Calculations on tetragonal (P42/nmc) Hf0.5Zr0.5O2 with Ho on 6.25% of the cation sites and compensating vacancies on 1.56% of the O sites (stress-free, one quasi-random Hf15Zr15Ho2O63 cell) with LDA (remark: the same calculation in r2SCAN+rVV10 missed its lab check) yield a mean static relative permittivity at constant strain of 38.5, a smallest principal component of the clamped static dielectric tensor of 22.9, a median principal value of the static relative permittivity tensor, constant strain of 43.1 and a largest principal static dielectric constant at fixed strain of 49.6. Calculations on Cu_i in amorphous HfSiO₄ (energetically preferred site of each cell, arithmetic mean over cells) with DD-PBE0 on r2SCAN geometries (remark: not checked against measurements; a learned potential made the glass) yield a charge-state transition level (+2/+1) referenced to the VBM of 3.03 eV. With r2SCAN+rVV10, we obtain for monoclinic (P21/c) Hf0.5Zr0.5O2 with Sn on 6.25% of the cation sites (stress-free, one quasi-random Hf15Zr15Sn2O64 cell) (remark: not checked against measurements) an ε∞ (mean) of 4.72. With ωB97M-V/SMD//B3LYP-D4, we obtain for the breaking of the Si-O bond in a cluster model of SiO₂, Si(OH)₃-OSi(OH)₃, on reaction with OH⁻ in the aqueous phase (no further explicit waters, etchant at 1 mol/L, associative path) (remark: this method missed its lab check; with so few waters the separated reactants lie too high, so the etchant seems too reactive) a Gibbs free energy of the reactant complex relative to the separated reactants at 25 °C of -65.7 kJ/mol, a Gibbs free energy of the first transition state (Si-O bond formation and H transfer) relative to the separated reactants at 25 °C of -27.2 kJ/mol, a G(adduct intermediate) − G(separated reactants) at 25 °C of -52.9 kJ/mol, a G_rel(TS2) at 25 °C (Si–O bond rupture, isolated reactants = 0) of -31.4 kJ/mol and a ΔG of the product complex vs. separated reactants (25 °C) of -53.6 kJ/mol. With r2SCAN on r2SCAN+rVV10 geometries, we obtain for an O atom (bonded to C and Si; one of 2 alike) of intact adsorbed Si(OEt)4 on O(2×2)/Ru(0001) surface with hcp-site O at 1/4 ML coverage (coverage = 0.99/nm2) a Bader effective charge of oxygen in the ground state of -1.40 e. With ωB97X-D3(BJ), we obtain for gaseous PtBr3 (name: platinum tribromide) a shortest centre–ligand Pt–Br bond distance of 2.320 Å, a longest Pt–Br distance from the central atom to a ligand of 2.340 Å, a smallest ∠(Br–Pt–Br) of 94 ° and a largest Br–Pt–Br bond angle of 171 °. With LAK on r2SCAN geometries, we obtain for a Zn atom (neighbours O at 1.94, 1.97 and 1.99 Å; H at 1.70 Å; nearest metal In at 2.97 Å; 1.7 Å from the defect) at an O vacancy holding one H (charge +1; as H on metal; the missing O was bonded to 1 In, 1 Ga and 2 Zn; nearest metals Zn at 1.8 Å, Zn at 2.1 Å, In at 2.5 Å, Ga at 2.9 Å and Zn at 3.4 Å) in a-InGaZnO (In:Ga:Zn = 4:2:3) (remark: such values missed their lab check; a learned potential made the glass) a ⁶⁷Zn NQCC (C_Q) of 16.8 MHz and an asymmetry parameter of the nuclear quadrupole interaction of 0.15. With optB88-vdW//r2SCAN+rVV10, we obtain for tricarbonyl(trimethylenemethane)ruthenium adsorbed on a full inhibitor layer of (dimethylamino)trimethylsilane (bound by SiMe3(NMe2) + H* → SiC3H9* + C2H7N; 3.4 per nm²), less one molecule per cell, on amorphous TiO₂ film surface with an areal OH density of 4.1/nm² (1.46 nm² surface unit cell) (remark: not checked against measurements; one patch of a glass that a learned potential made) an adsorption energy for molecular (undissociated) adsorption, negative if favourable of -0.76 eV. Calculations on a surface Zn atom (bonded to 3 O, and to O of the adsorbate; 1.3 Å below the adsorbate-free surface's top heavy atom) beside intact adsorbed MeOH on hydroxylated wurtzite ZnO(0001), with 5.6 bridging OH per nm² (coverage 0.92 per nm²) with HSE06 ΔSCF on r2SCAN+rVV10 geometries (remark: the slab has an unscreened polarization field; the slab's own field lowers the top's lines by roughly 0.2 eV against the substrate's; a bond of the surface opens) yield a binding energy offset of the zinc 2p3/2 photoemission peak from the substrate's own peak of 0.67 eV. With ωB97M-V/SMD//B3LYP-D4, we obtain for the aqueous cleavage of the Si-O bond of Si(OH)3-OPO(OH)2 (a cluster model of phosphosilicate glass) by water (helped by H3PO4) (3 extra explicit H2O, [etchant] = 1 M, associative pathway) (remark: this method missed its lab check) a maximum Gibbs energy rise from the reactants or any minimum to a later transition state at 25 °C of 40.6 kJ/mol, a per-bond log10 TST rate (rate in s⁻¹) for 1 M etchant at T = 25 °C of 5.7 and a log10 of the bimolecular Eyring rate constant per bond (L mol⁻¹ s⁻¹, 25 °C, dilute limit) of 7.0. With r²SCAN, we obtain for an In atom (neighbours O at 2.06, 2.06, 2.16 and 2.20 Å; H at 2.05 Å; nearest metal Ga at 3.23 Å; 2.05 Å from the defect) at an O vacancy holding two H (charge 0; as two H on metals; the missing O was bonded to 4 In; nearest metals In at 2.2 Å, In at 2.2 Å, In at 2.2 Å, In at 2.3 Å and In at 3.7 Å) in a-InGaZnO (In:Ga:Zn = 4:1:1) (remark: such values missed their lab check, which had only other elements; a learned potential made the glass; includes a lasting rearrangement of the glass) a nuclear quadrupole interaction constant C_Q(¹¹⁵In) of 208 MHz and an asymmetry parameter of the nuclear quadrupole interaction of 0.81. With optB88-vdW//rev-vdW-DF2, we obtain for the decomposition of surface-bound Al(CH₃)Br to surface-bound AlBr and CH₃ on aluminum-terminated Al₃Ta(110) (remark: this method puts whole depositions too far uphill; the surface itself rearranges) a reaction energy E_rxn, non-interacting separate adsorbates of 0.61 eV.